a Ga vacancy near the interface of Al2O3 on Ga-terminated GaAs(001) (3.2 Å into the GaAs from interface 1, the upper cation-terminated (001) face of GaAs against Al2O3, at a site bonded to 4 As) was studied in HSE06 (remark: one site in one model; a metastable level; includes a wider rearrangement of the stack; not converged with the cell's size; this method missed its lab check), where its trap energy E_T − E_V for the 0/-1 transition, with respect to the GaAs valence band equals 0.92 eV, its (0/-1) charge transition level below the CBM of GaAs equals 0.33 eV, its E_t − E_v (0/-1), a-Al2O3 equals 3.67 eV, its (0/-1) charge transition level below the CBM of amorphous Al2O3 equals 1.77 eV, its trap energy E_T − E_V for the -1/-2 transition, with respect to the GaAs valence band equals 1.14 eV and its (-1/-2) charge transition level below the CBM of GaAs equals 0.11 eV.